{"compound": "trigonal Mo₂SSe₂Te", "space_group": "#156", "method": "PBE+D3(BJ)", "calculated band gap Eg [eV]": 0.5}
{"compound": "orthorhombic PtAg₃", "space_group": "#65", "method": "EAM (force field)", "average volume per atom [Å³ per atom]": 16}
{"compound": "orthorhombic Co₃NiSi₈", "space_group": "#65", "system": "under uniaxial strain of +2% in the [100] direction", "method": "TPSS", "average DOS within approximately ±0.4 eV of the Fermi level [states/eV per atom]": 0.277}
{"compound": "trigonal ScAlN₂", "space_group": "#156", "method": "PBE", "remark": "without LO-TO splitting", "highest Γ-point phonon frequency [cm-1]": 735}
{"compound": "rhombohedral LaYGeI₂", "space_group": "#160", "system": "biaxially strained by +2% in the (0001) plane", "method": "LDA", "average volume per atom [Å³ per atom]": 34}
{"compound": "tetragonal CoPtNi₂Al₄", "space_group": "#139", "system": "-1.5% biaxial strain parallel to (001), zero out-of-plane strain", "method": "PBEsol", "total magnetic moment per atom [μB/atom]": 0.1}
{"compound": "cubic Ba₃WS₆", "space_group": "#225", "system": "at p = 6 GPa", "method": "PBE", "unit-cell edge length a [Å]": 10.20, "D_calc [g/cm^3]": 4.930, "average nearest-neighbour interatomic distance [Å]": 2.631, "d_min(W–first shell) [Å]": 2.331, "first-shell W bond distance (max.) [Å]": 2.331, "relative volume change [%]": -9.421}
{"compound": "triclinic CdNiCr₂O₆", "space_group": "#1", "method": "r2SCAN", "total magnetic moment per atom [μB/atom]": 0.6}
{"compound": "K6ZnSe4", "space_group": "P63mc", "method": "PBE", "calculated direct gap Eg,dir [eV]": 1.691}
{"compound": "tetragonal PtCo₂Al₆", "space_group": "#123", "method": "LAK", "average DOS within approximately ±0.2 eV of the Fermi level [states/eV per atom]": 0.441}
{"compound": "monoclinic Ga₃AlO₆", "space_group": "#8", "system": "-1.5% biaxial strain parallel to (010), zero out-of-plane strain", "method": "PBEsol", "remark": "doubtful", "hole effective mass mh* harmonically averaged over directions [m₀]": 0.885}
{"compound": "orthorhombic Pt₄Pd₂GeSi₂", "space_group": "#71", "system": "under uniaxial strain of -1.5% in the [010] direction", "method": "r2SCAN", "average volume per atom [Å³ per atom]": 16}
{"compound": "rhombohedral dirhodium trioxide", "space_group": "#167", "system": "biaxially strained by +0.8% in the (0001) plane", "method": "r2SCAN", "average volume per atom [Å³ per atom]": 11}
{"compound": "W6ZnSiSe6", "space_group": "P-6", "system": "+2.25% uniaxial strain along [0001], other dimensions held", "method": "PBE", "average nearest-neighbour interatomic distance [Å]": 2.664, "d_min(W–first shell) [Å]": 2.590, "first-shell W bond distance (max.) [Å]": 2.825}
{"compound": "hexagonal silicon diphosphate", "space_group": "#176", "method": "PBE", "lowest optical phonon frequency at Γ (imaginary shown as negative) [cm-1]": 94.64, "average electronic part of the relative permittivity": 2.607, "polarization-averaged long-wavelength refractive index": 1.615, "optical anisotropy Δn (ne − no)": 0.003}
{"compound": "trigonal NbPtSe₂Te₂", "space_group": "#156", "method": "rev-vdW-DF2", "average volume per atom [Å³ per atom]": 25}
{"compound": "rhombohedral MgHgS₂", "space_group": "#160", "method": "PET-OMAD-S (machine-learned potential)", "lowest optical phonon frequency at Γ (imaginary shown as negative) [cm-1]": 42.55}
{"compound": "hexagonal KGaGeO₄", "space_group": "#173", "method": "PBEsol", "remark": "doubtful", "hole effective mass mh* harmonically averaged over directions [m₀]": 2.793}
{"compound": "rhombohedral PbMgSSe", "space_group": "#160", "method": "GW (G0W0@PBE)", "calculated direct gap Eg,dir [eV]": 2.878}
{"compound": "CdZn2PAs", "space_group": "P4mm", "method": "LAK", "average DOS within approximately ±0.2 eV of the Fermi level [states/eV per atom]": 0.179}
{"compound": "Fe3PtNi2", "space_group": "C2/m", "system": "+2% biaxial strain in the (001) plane", "method": "PBE", "average DOS within approximately ±0.2 eV of the Fermi level [states/eV per atom]": 0.635, "electron spin polarization in an energy window around EF [%]": -49.07, "largest atomic spin magnetic moment [μ_B]": 2.772, "E(ε) − E(0) [meV/atom]": 7.847, "avg. in-plane stress (+ = tension) [GPa]": 5.016}
{"compound": "rhombohedral Sn₃Zn₂O₅", "space_group": "#166", "method": "PBE", "formation energy [eV per atom]": -0.9}
{"compound": "K2GeF6", "space_group": "P-3m1", "method": "PBEsol", "unit-cell edge length a [Å]": 5.629, "lattice parameter c [Å]": 4.645, "D_calc [g/cm^3]": 3.450, "average nearest-neighbour interatomic distance [Å]": 2.046, "d_min(Ge–first shell) [Å]": 1.820, "first-shell Ge bond distance (max.) [Å]": 1.820, "measured": "a = 5.62, c = 4.65 Å (X-ray diffraction), density 3.32 g/cm³"}
{"compound": "trigonal Na₃ClI₂", "space_group": "#164", "system": "biaxially strained by +3% in the (0001) plane", "method": "HSE06@PBE", "calculated direct gap Eg,dir [eV]": 4.271}
{"compound": "Mo4SSe7", "space_group": "Cm", "system": "+2.4% biaxial strain in the (100) plane, other dimensions held", "method": "PBE0@PBE", "calculated band gap Eg [eV]": 1.8}
{"compound": "Pb3Hf2TiO9", "space_group": "P4/mmm", "method": "PBE", "remark": "doubtful", "hole effective mass mh* harmonically averaged over directions [m₀]": 0.475}
{"compound": "monoclinic SnSeO₄", "space_group": "#15", "method": "PBEsol", "remark": "doubtful", "average electron effective mass [m₀]": 0.71}
{"compound": "tetragonal Ta₂VC₂Si", "space_group": "#107", "method": "MACE-MPA-0 (machine-learned potential)", "remark": "without LO-TO splitting", "highest Γ-point phonon frequency [cm-1]": 573}
{"compound": "rhombohedral Al₃Ga₂P₄As", "space_group": "#160", "method": "GFN1-xTB (tight binding)", "lowest optical phonon frequency at Γ (imaginary shown as negative) [cm-1]": 44.30}
{"compound": "Si11C", "space_group": "Cm", "system": "+3% shear strain between [010] and [001]", "method": "r2SCAN", "average DOS within approximately ±0.4 eV of the Fermi level [states/eV per atom]": 0.058, "E(ε) − E(0) [meV/atom]": 3.376, "τ [GPa]": 1.975}
{"compound": "hexagonal YAlN₂", "space_group": "#187", "method": "PBE", "average electron effective mass [m₀]": 0.16}
{"compound": "PbTaO3", "space_group": "Pm-3m", "method": "PBEsol", "formation energy [eV per atom]": -2.1}